WCr4Mo2 in R-3m by LAK → density of states within about 0.2 eV of the Fermi level 0.554 states/eV per atom
β-InSe in P6_3/mmc, ε = +2% along [0001], all other strain components zero by LDA → lowest optical phonon at the zone centre (negative if imaginary) 19.67 cm⁻¹
PdCeSi in P6_3/mmc by SevenNet-0 (machine-learned potential) → volume 21 Å³/atom
Sn4SSe3 in Cmmm by r2SCAN → density 5.817 g/cm³, mean distance to the nearest neighbour 2.962 Å, lattice constant a 8.437 Å, lattice constant b 11.93 Å, lattice constant c 4.220 Å, mean distance from the Sn site to its 6 nearest neighbours 2.983 Å
Sn2Fe2Y in I4/mmm, constrained to the YPd2Sn2 lattice by r2SCAN+SOC → net moment 1.1 μB/atom
MnPbBaO4 in Fmm2, constrained to the BaCaMnO4 lattice by HSE06 → theoretical band gap 1.1 eV
MnAg2SiS4 in I-42m, up-up-down magnetic order by PBEsol → net moment 0.2 μB/atom
C18H12N4 in P-1, at 1.5 GPa by SCC-DFTB+LJ (tight binding) (remark: doubtful) → mean electron mass 3.33 m_e
Ta5PbC3Ge3 in P3m1 by revTPSS → density of states within about 0.4 eV of the Fermi level 0.576 states/eV per atom
YLaNa2S4 in P2/m by r2SCAN (remark: doubtful) → hole mass (harmonic mean over directions) 1.354 m_e
AlErSi2 in P-3m1 by HISS → volume 19 Å³/atom
WTi2Zr in P4/mmm by PET-MAD-S 1.6 (machine-learned potential) (remark: without LO-TO splitting) → top optical phonon 257 cm-1